DFT results

Calculations on the AlH(CH₃)₂* + NiCl₂* → AlH(CH₃)₂Cl* + NiCl* step on the (100) surface of NiAl with Al termination with r2SCAN+rVV10//rev-vdW-DF2 (remark: this method puts whole depositions too far uphill; a bond is so stretched that an adsorbate may be little more than its pieces) yield a surface reaction energy ΔE, each adsorbate in its own cell of 0.18 eV.
Calculations on the reaction O-H* + O-Ta(NMe2)4* → (O)2Ta(NMe2)3* + HNMe2 (later ligand exchange; following O-H* + Ta(NMe2)5 → O-Ta(NMe2)4* + HNMe2; the grafted Ta is bonded to two O and one OH of the surface) on monoclinic HfO₂(001) hydroxylated to 7.6 bridging OH/nm² (slab area 1.06 nm² per cell) with RPBE//r2SCAN+rVV10 (remark: not checked against measurements; other bonds change too) yield an energy of reaction including desorption of the gaseous product of -2.21 eV and a desorption energy of the gaseous byproduct of -1.28 eV.
With RPBE//r2SCAN+rVV10, we obtain for the reaction O-AlMe(OiPr)* + NH3 → O-AlMe(NH2)* + iPrOH (co-reactant's ligand exchange; following O-H* + AlMe2(OiPr) → O-AlMe(OiPr)* + CH4; the grafted Al is bonded to one O and one OH of the surface) on α-cristobalite SiO2(101) with 4.9 single silanols per nm² (1.63 nm² cell) (remark: not checked against measurements) an E_rxn at the preferred site among those considered (non-interacting reactants to non-interacting products) of 0.46 eV and a pre-desorption reaction energy E_rxn (vs. separated reactants) of 0.13 eV.
Calculations on adsorbed AlH₂Cl → adsorbed AlHCl + adsorbed H on η2-CuAl(001) with Al/Cu termination, lattice axes labelled so that b < c < a with RPBE//rev-vdW-DF2 (remark: this method puts whole depositions too far uphill) yield a surface reaction energy ΔE, each adsorbate in its own cell of 0.14 eV.
Calculations on the reaction In-O + NH3 → In-NH2 + H-O of one molecule with one In-O bond in vitreous In₂O₃ (for one 2.1 Å bond chosen for a low-energy transition state, attacked In bonded to 5 O, leaving O bonded to 4 In at 109°, 122° and 123° to that bond) with PBE0-D3(BJ) on r2SCAN+rVV10 geometries (remark: the same calculation in r2SCAN+rVV10 missed its lab check on reaction energies; a learned potential made the glass; other bonds change too; the search is unsure in glasses with a metal; includes a lasting rearrangement of the glass) yield a ΔrE relative to the infinitely separated molecule and glass, negative if exoergic of 0.41 eV.
With r2SCAN on r2SCAN+rVV10 geometries, we obtain for the reaction Te-O + H2O → Te-OH + H-O of one molecule with one Te-O bond in vitreous TeO₂ (one typical bond, r = 1.86 Å, θ(Te–O–Te) = 156°, nearest neighbors of attacked Te: 4 O, of leaving O: 2 Te) (remark: the same calculation in r2SCAN+rVV10 missed its lab check on reaction energies; a learned potential made the glass) a ΔrE relative to the infinitely separated molecule and glass, negative if exoergic of 0.43 eV.
Calculations on the reaction Hf(NH2)Cp2Cl* → HfCp2(NH)Cl* + H* on Hf/N-terminated HfN(100) with rev-vdW-DF2 (remark: this method puts whole depositions too far uphill) yield a surface reaction energy ΔE, each adsorbate in its own cell of 0.12 eV.
Calculations on the decomposition of CH₂C(CH₂)N* to CH₂CN* + CH₂* on the (111) face of NiSi terminated by both nickel and silicon and carrying 2.6 Ni adatoms per square nanometer (cell cross-section 1.16 nm^2) with RPBE//rev-vdW-DF2 (remark: not checked against measurements) yield a surface reaction energy ΔE, each adsorbate in its own cell of 0.24 eV.
Calculations on the reaction SiHCl2* → SiHCl* + Cl* (decomposition of an adsorbed fragment; the group's Cl moves to a surface Ge atom that is three or more bonds from its site, and its Si atom bonds to a surface Ge atom that is two bonds from its site) at the two atoms of one dimer (Ge-SiHCl2 and Ge-H) on otherwise unpassivated Ge(001)-(2×1) (periodic surface cell, 2.56 nm²) with rev-vdW-DF2//r2SCAN+rVV10 (remark: not checked against measurements; the reference surface relaxed to a lower form) yield a ΔEr to the product at the lowest-energy site found of 0.11 eV.
Calculations on the reaction Ru(Me-amd)2(CO)2* → Ru(Me-amd)(CO)2* + Me-amd* on Ru(0001) (Me-amd: N,N'-dimethylacetamidinate) with RPBE//rev-vdW-DF2 (remark: this method puts whole depositions too far uphill; a ligand is bound by another atom than usual) yield a surface reaction energy ΔE, each adsorbate in its own cell of -0.78 eV.
Calculations on the reaction NiCl₂* → NiCl* + Cl* on Ni-terminated δ-Ni₂Si(100) (axes b < a < c) precovered with 3.8 N(CH₃)₂ per nm² (cell cross-section 1.05 nm^2) with RPBE//rev-vdW-DF2 (remark: this method puts whole depositions too far uphill; the surface itself rearranges; the layer rearranges into a higher form than its reference, and a lower one may exist) yield a surface reaction energy ΔE, each adsorbate in its own cell of -0.62 eV.
Calculations on Si₃H₈* + Br* → SiH₃SiH₂SiH₂* + HBr* on Mo/Si-terminated tetragonal MoSi₂(110) with rev-vdW-DF2 (remark: not checked against measurements; an adsorbate has partly split; a bond is so stretched that an adsorbate may be little more than its pieces) yield a surface reaction energy ΔE, each adsorbate in its own cell of 1.10 eV.
Calculations on the elementary step cyclo[C(CH₂CH₃)CH₂CH₂CH₂CH]* → cyclo[C(CH₂CH₃)CH₂CH₂CHCH]* + H* on the Al/Ru-terminated RuAl(110) surface with RPBE//rev-vdW-DF2 (remark: not checked against measurements) yield a surface reaction energy ΔE, each adsorbate in its own cell of -0.31 eV.
With r2SCAN+rVV10//rev-vdW-DF2, we obtain for scission of surface-bound NH₂NH into surface-bound NH₂ and NH on Rh(100) (remark: not checked against measurements) a surface reaction energy ΔE, each adsorbate in its own cell of -1.77 eV.
With optB88-vdW//rev-vdW-DF2, we obtain for the reaction Ni(dmap)2* + O* → Ni(CH3N(CH3)CH2C(CH3)O)(dmap)* + OH* on Ni(111) (dmap: 1-dimethylamino-2-propoxide) (remark: this method puts whole depositions too far uphill) a surface reaction energy ΔE, each adsorbate in its own cell of -0.12 eV.
With optB88-vdW//rev-vdW-DF2, we obtain for the reaction Zr(cyclo[C(CH2)CHCHCHCH])(CH3O)(MeCp)(CH3)* → Zr(CH3O)(MeCp)(CH3)* + cyclo[C(CH2)CHCHCHCH]* on Si-terminated ZrSi2(021) (axes c < a < b) (remark: this method puts whole depositions too far uphill) a surface reaction energy ΔE, each adsorbate in its own cell of -0.89 eV.
Calculations on the reaction AlCl3(g) + H* → AlCl2* + HCl(g) (exchange with a surface group; the molecule's Cl atom bonds to the surface group's H atom, and the rest of the molecule stays on the surface) at a surface N atom on H-covered AlN(0001̄) (3/4-monolayer H on the top-layer atoms, 1.00 nm² in-plane cell) with RPBE//r2SCAN+rVV10 (remark: not checked against measurements) yield a reaction energy from separated reactants to separated products of 0.08 eV.
Calculations on Cl transfer to the surface, SiCl₂OC(CH₃)(CHC(CH₃)(O))* → SiClOC(CH₃)(CHC(CH₃)(O))* + Cl*, on Co/Si-terminated CoSi₂(110) with RPBE//rev-vdW-DF2 (remark: not checked against measurements) yield a surface reaction energy ΔE, each adsorbate in its own cell of -0.11 eV.
Calculations on the etch step F2(g) → 2 F (each on 1 C) (F2 breaking its F-F bond) on adsorbate-free diamond(100)-(2×1) with symmetric dimers (supercell cross-section 1.01 nm²) with HSE06-D3(BJ)//r2SCAN+rVV10 (remark: not checked against measurements; r2SCAN+rVV10's magnetism here may be an artefact) yield an energy of the product state with respect to the non-interacting reactants of -7.39 eV.
With rev-vdW-DF2, we obtain for NiCl₂* → NiCl* + Cl* on Si-terminated NiSi₂(111) with 8.7 Cl nm⁻² preadsorbed (cell cross-section 1.15 nm^2) (remark: this method puts whole depositions too far uphill; the surface itself rearranges; the layer rearranges into a higher form than its reference, and a lower one may exist) a surface reaction energy ΔE, each adsorbate in its own cell of -0.42 eV.
Calculations on the reaction AlCpCl* → Al(Cp)* + Cl* on Al-terminated D023-ZrAl3(110) with RPBE//rev-vdW-DF2 (remark: this method puts whole depositions too far uphill) yield a surface reaction energy ΔE, each adsorbate in its own cell of -0.23 eV.
With RPBE//rev-vdW-DF2, we obtain for the step Al(N,N'-dimethylacetamidinate)(CH₃)* → Al(CH₃)* + N,N'-dimethylacetamidinate* on Al-terminated Ni₂Al₃(101̄1) (Me-amd: N,N'-dimethylacetamidinate) (remark: this method puts whole depositions too far uphill) a surface reaction energy ΔE, each adsorbate in its own cell of -0.49 eV.
Calculations on the reaction TiCpCl* → Ti(Cp)* + Cl* on Si/Ti-terminated C54-TiSi2(131) (axes a < b < c) with r2SCAN+rVV10//rev-vdW-DF2 (remark: this method puts whole depositions too far uphill) yield a surface reaction energy ΔE, each adsorbate in its own cell of 0.77 eV.
With rev-vdW-DF2 on r2SCAN+rVV10 geometries, we obtain for the reaction Si-Si + NH3 → Si-NH2 + H-Si of one molecule with one Si-Si bond in hydrogenated silicon-rich silicon nitride (SRN, a-SiN:H, H atomic fraction 13%) represented by Si₅₂N₅₆H₁₆ (at a representative 2.36 Å Si–Si bond, attacked Si coordinated by 1 H, 2 N and 1 Si, leaving Si by 3 N and 1 Si at 104°, 107° and 116° to the bond) (remark: the same calculation in r2SCAN+rVV10 missed its lab check on reaction energies; the glass is a bond-switching model) a ΔrE relative to the infinitely separated molecule and glass, negative if exoergic of 0.68 eV.
Calculations on the reaction Si-O + HBr → Si-Br + H-O of one molecule with one Si-O bond in OSG network (SiCOH) of composition Si₃₀C₁₀O₅₅H₃₀ with a third as many CH3 groups as silicon atoms (single typical site: bond length 1.63 Å, Si under attack with 3 O and 1 C neighbors, departing O with 2 Si neighbors and a bond angle of 144°) with r2SCAN on r2SCAN+rVV10 geometries (remark: the same calculation in r2SCAN+rVV10 missed its lab check on reaction energies; the glass is a bond-switching model; the attacked bond doesn't fully break) yield a ΔrE relative to the infinitely separated molecule and glass, negative if exoergic of 1.42 eV.
With rev-vdW-DF2, we obtain for the reaction SiH3Cl* → SiH2Cl* + H* on Si-terminated TaSi2(10-12) precovered with 6.5 I per nm² (1.53 nm² cell) (remark: not checked against measurements; the surface itself rearranges; an adsorbed state may be short-lived; the search may have missed a lower arrangement of the layer) a surface reaction energy ΔE, each adsorbate in its own cell of 0.80 eV.
Calculations on the etch step (*N)2(*NH)Si(SH) + HCl(g) → (*N)2(*NH)SiCl + H2S(g) (HCl replacing SH) on β-Si₃N₄(0001) with NH₂ and NH coverages of 6.0 and 6.0 nm⁻² (supercell cross-section 1.50 nm²) with r2SCAN+rVV10 (remark: not checked against measurements) yield a reaction energy from separated reactants to separated products of -0.36 eV, an energy change on forming the adsorbed products from the separated reactants of -0.65 eV and a desorption energy E_des of the volatile product of 0.29 eV.
With HSE06-D3(BJ)//r2SCAN+rVV10, we obtain for the ligand transfer F* + SiF3Cl → Cl* + SiF4, which hands Cl to a top Ga atom (originally bonded to 3 F and 2 O) on surface-fluorinated β-Ga₂O₃(010), 11.6 F nm⁻² (1.37 nm^2 surface supercell) (remark: not checked against measurements; the ligand ends on another atom; the surface is metastable, as it has a lower form) a ΔE (most strongly bound state found → separated products) of 0.52 eV.
With rev-vdW-DF2, we obtain for the reaction MoH2Cp2* + H* → MoH2(Cp)* + CpH* on Si-terminated Mo5Si3(110) (remark: this method puts whole depositions too far uphill) a surface reaction energy ΔE, each adsorbate in its own cell of -1.83 eV.
With PBE0-D3(BJ) on r2SCAN+rVV10 geometries, we obtain for the reaction Si-H + NH3 → Si-NH2 + H2 of one molecule with one Si-H bond in hydrogenated amorphous silicon, with 10% H (modelled as H12Si108) (at one 1.51 Å bond picked for a low product, with the attacked Si bonded to 1 H and 3 Si, and the leaving H to 1 Si) (remark: the same calculation in r2SCAN+rVV10 missed its lab check on reaction energies; a learned potential made the glass; some cells of the glass have a lower form) a reaction energy (relative to the gas-phase molecule and pristine glass, by-product in the gas phase, negative if exothermic) of -0.45 eV.
With ωB97M-V//r2SCAN+rVV10, we obtain for the ligand transfer F* + TiCl4 → Cl* + TiFCl3, which hands Cl to a top Ga atom (originally bonded to 3 N and 3 F) on GaN(0001) at θ(F) = 0.75 ML with respect to top-layer Ga (1.40 nm^2 surface supercell) (remark: not checked against measurements; the polar slab has an unscreened field) a reaction energy from the separated reactants to the separated products, in the surface's lowest form found of -0.71 eV.
With HSE06-D3(BJ)//r2SCAN+rVV10, we obtain for the etch step (*Si)3SiH + Br(g) → (*Si)3Si• + HBr(g) (Br• taking H) on H-Si(111) surface with each top Si atom singly terminated (supercell cross-section 1.15 nm²) (remark: not checked against measurements; without the halogen atom's spin-orbit coupling) a reaction energy from separated reactants to separated products of -0.52 eV.